DFT results

We ran PBEsol on the (0001) facet of trigonal CoNi2Cu2 in P-3m1, #164 (10.2 Å film) and found that its surface formation energy is 1.64 J m⁻². When the (0 1 0) facet of monoclinic Sr4Ca3Au2 in C2/m, #12 (4.1 Å film) is calculated with HISS (remark: doubtful: it includes the strain energy of another functional's geometry), the surface formation energy is 0.40 J m⁻². We ran PBEsol on the (0 0 1) facet of monoclinic Pb2PdCl6 in P21/c, #14 (8.1 Å film) and found that its surface formation energy is 0.15 J m⁻². We ran LDA on the (11-20) facet of hexagonal Ba2AgAuAs2 in P-6m2, #187 (9.1 Å film) (remark: doubtful: it includes the strain energy of another functional's geometry) and found that its surface formation energy is 0.83 J m⁻². We ran SevenNet-l3i5 (machine-learned potential) on the (1 0 0) facet of high-temperature BaGeO3 (4.6 Å film) and found that its surface formation energy is 0.47 J m⁻². When the (1 1 0) facet of tetragonal Ti3MoCu2 in P4/mmm, #123 (8.9 Å film) is calculated with HSE06 (remark: doubtful: it includes the strain energy of another functional's geometry), the surface formation energy is 2.08 J m⁻². We ran HSEsol on the (0 0 1) facet of orthorhombic perovskite CaRuO3 (10.6 Å film) (remark: doubtful: it includes the strain energy of another functional's geometry) and found that its surface formation energy is 1.46 J m⁻². When the (0 1 0) facet of orthorhombic GaAl3BAs5 in Imm2, #44 (7.7 Å film) is calculated with HSEsol (remark: doubtful: it includes the strain energy of another functional's geometry), the surface formation energy is 0.82 J m⁻². We ran r2SCAN on the (0 0 1) facet of tetragonal YScAs in P4/nmm, #129 (15.5 Å film) and found that its surface formation energy is 1.00 J m⁻². We ran r2SCAN on the (1 0 0) facet of tetragonal Pd5Zn2Al in I4/mmm, #139 (4.0 Å film) and found that its surface formation energy is 1.49 J m⁻². When the (1 1 0) facet of tetragonal LaSc2Ni in P4/mmm, #123 (11.4 Å film) is calculated with HSE06 (remark: doubtful: it includes the strain energy of another functional's geometry), the surface formation energy is 0.96 J m⁻². When the (100) surface of KCaAs in P4/nmm (12.7 Å film) is calculated with HSE06, the surface formation energy is 0.50 J m⁻². When the (0 1 0) facet of orthorhombic TiMoAl2 in Imm2, #44 (8.4 Å film) is calculated with HSE03 (remark: doubtful: it includes the strain energy of another functional's geometry), the surface formation energy is 1.97 J m⁻². When the (1 0 0) facet of monoclinic W5Mo4 in C2/m, #12 (4.7 Å film) is calculated with PBEsol, the surface formation energy is 4.05 J m⁻². We ran HSE06 on the (1 1 0) facet of monoclinic wolframite ScNbO4 (3.7 Å film) and found that its surface formation energy is 1.09 J m⁻². We ran GAM on the (11-20) facet of rhombohedral AuCoS2 in R-3m, #166 (10.0 Å film) (remark: doubtful: it includes the strain energy of another functional's geometry) and found that its surface formation energy is 0.48 J m⁻². When the (10-11) facet of rhombohedral OsTlO3 in R-3, #148 (9.0 Å film) is calculated with HSE06 (remark: doubtful: it includes the strain energy of another functional's geometry), the surface formation energy is 0.14 J m⁻². When the (110) surface of Sc2IrAg in Fm-3m (9.3 Å film) is calculated with PBEsol, the surface formation energy is 1.39 J m⁻². When the (001) surface of LaBiO4 in C2/c (4.1 Å film) is calculated with MACE-MPA-0 (machine-learned potential), the surface formation energy is 0.63 J m⁻². When the (1 1 0) facet of tetragonal ZrPbO4 in I41md, #109 (12.3 Å film) is calculated with MACE-MPA-0 (machine-learned potential), the surface formation energy is 0.76 J m⁻². We ran r2SCAN+rVV10 on the (1 1 0) facet of tetragonal NiCuZnAl in P4mm, #99 (4.1 Å film) and found that its surface formation energy is 1.76 J m⁻². When the (0 1 0) facet of orthorhombic RbNbS3 in Cmc21, #36 (18.2 Å film) is calculated with r2SCAN (remark: doubtful: it includes the strain energy of another functional's geometry), the surface formation energy is 0.14 J m⁻². We ran PBEsol on the (0 1 0) facet of monoclinic Cd2HgSe2Te in Cm, #8 (4.4 Å film) and found that its surface formation energy is 0.22 J m⁻². When the (0 0 1) facet of tetragonal Pb8Te in I4/mmm, #139 (7.5 Å film) is calculated with PBEsol, the surface formation energy is 0.44 J m⁻².